Simulation summary

r2SCAN gives an O atom (bonded to 1 In and 2 Ga; to 2 Ga without the defect; 2.86 Å from the defect) at an O vacancy holding one H (charge +1; as H on metal; the missing O was bonded to 1 In and 2 Zn; nearest metals Zn at 1.9 Å, In at 1.9 Å, Zn at 1.9 Å, Ga at 3.5 Å and Ga at 3.7 Å) in amorphous phase of In-Ga-Zn-O with 1:2:1 cation stoichiometry (remark: such values missed their lab check; a learned potential made the glass; includes a lasting rearrangement of the glass) a ¹⁷O NMR quadrupolar coupling parameter C_Q of 4.73 MHz and an electric field gradient asymmetry parameter of 0.41.
HSE06 gives interstitial O in MgO (Fm-3m) (net spin 0 μB at charge 0 and 1 μB at charge -1) (remark: one charge is never the lowest (negative U); such barriers missed their lab check, and real ones can be far lower) a classical hole-capture energy barrier from the crossing of the configuration-coordinate curves, initial charge -1 of 0.76 eV.
PBEsol predicts that randomly placed Ar atoms on Sc sites in cubic scandium trialuminide (Pm-3m) (c = 5.8/100 per lattice site, or 23% relative to Sc sites only) (remark: many defects may have changed form on relaxing) has a typical Ar–Ar nearest-neighbor distance of 3.81 Å, a typical shortest Ar–Sc distance for each Ar atom of 4.09 Å, a typical shortest Ar–Al distance for each Ar atom of 2.85 Å, a typical Sc–Sc nearest-neighbor distance of 4.05 Å, a typical shortest Sc–Al distance for each Sc atom of 2.86 Å and a typical Al–Al nearest-neighbor distance of 2.84 Å.
harmonic transition-state theory on RPBE//rev-vdW-DF2 gives the elementary step SiH3Cl* → SiH3* + Cl* on the Si-terminated (10-12) surface of TaSi2 at a preadsorbed Si coverage of 11.8 nm⁻² (supercell area of 1.53 nm²) a log10(k_rev/s⁻¹) at 300 °C, per site at unit coverages of -4.6 and a base-10 logarithm of the reactive sticking coefficient at 300 °C of -10.9.
PBEsol gives Si in place of Ru at the Σ = 7 (321) symmetric tilt grain boundary (tilt axis [-111]) in CsCl-type RuAl (1.00 nm² per solute atom) (remark: not checked against measurements) an E_seg,min (from a substitutional site in bulk RuAl, negative if bound) of -1.05 eV.
optB88-vdW on rev-vdW-DF2 geometries predicts that an ordered monolayer of the alkene C6H12 (Ge-H* + R-CH=CH2 → Ge-CH2CH2R*, R = butyl) on H-terminated Ge(111) (one H per surface Ge atom) (remark: not checked against measurements; a small difference, which magnifies errors) has a reaction energy ΔE_r per molecule inserted into the monolayer (from 3.61 to 4.81 molecules/nm², negative if downhill) of -1.9 eV.
PBEsol at r2SCAN's lattice gives substitutional boron on the beryllium site in wurtzite beryllium oxide (P6_3mc) (charge state -1, Cs symmetry) a mean B–O distance (defect B to 3 O neighbours) of 1.536 Å.
transition-state theory on HSE06-D3(BJ)//r2SCAN+rVV10 gives the reaction AsHC(CH3)3* → AsH* + H* + CH2C(CH3)2(g) (β-hydride elimination; the group's β H atom goes to a surface P atom that is bonded to its site) at two bonded surface atoms (Ga-AsHC(CH3)3 and P-H) on otherwise clean GaP(110) (1.25 nm² cell) (remark: not checked against measurements; a lower path may exist) a common logarithm of the reaction rate constant over the barrier (s⁻¹) at T = 400 °C of -4.5, a common logarithm of the reaction rate constant over the barrier (s⁻¹) at T = 550 °C of -1.0 and a common logarithm of the reaction rate constant over the barrier (s⁻¹) at T = 700 °C of 1.5.
r2SCAN+rVV10 gives the band of the free N-H stretch of weakly hydrogen-bonded NH2 bonded to Hf and Si (one mode per cell) at the reacting site after the step N-H* + HfCl4 → N-HfCl3* + HCl on alpha-cristobalite SiO2 (101) surface carrying 4.9 × 10¹⁴ NH2/cm² (1.6 nm² surface cell) (remark: such values missed their lab check in r2SCAN+rVV10; one of several forms of this termination; the product may have lower forms; rough for a hydrogen-bonded group) a Morse-corrected vibrational frequency of 3364 cm-1.
r2SCAN molecular dynamics predicts that the recoil ejection of Br from the surface of initially clean asymmetric-dimer Si(100)-p(2×2) with Br added to a coverage of 1.7 × 10¹⁴ atoms/cm² (single trajectory, topmost Br bonded to 1 surface Si atom and given 4.976 eV of kinetic energy along the outward normal, 1.18 nm² supercell, T = 0 K) has a highest force resisting the escape of Br from the surface of 2.28 eV/Å, a bromine height increase Δh at peak force of 0.80 Å, an outgoing angle θ_out measured from the normal as the Br gets clear of the surface of 17 deg, an in-plane E_k of the Br recoil as it escapes the surface of 0.07 eV, a total kinetic energy of the slab atoms at the moment the Br comes clear of 0.29 eV and a maximum displacement magnitude among slab atoms when the Br recoil has just cleared the surface of 0.50 Å.
rev-vdW-DF2 predicts that the band of the C-H stretch of CH3 bonded to C (mixed with the C-H stretch of CH2 bonded to C and two Rh; the higher in wavenumber of 2 such; one mode per cell) at the reacting site before the step Et* + H* → C2H6 (earlier: C2H6 dissociates at a bond to H) on pristine Rh(111) slab (1.0 nm² surface cell) (remark: such values missed their lab check in r2SCAN+rVV10) has a harmonic vibrational frequency of 2919 cm-1.
HSE06 gives substitutional N at the O site in low-density amorphous InGaZnO4 (ρ = 4.75 g/cm³) (O site originally coordinated by Ga (1.84 Å) and two In (2.04 and 2.11 Å)) (remark: a learned potential made the glass; not checked against measurements, and a related check on crystals missed; one site in one model) a (1+/1-) defect level above the top of the valence band of 1.93 eV.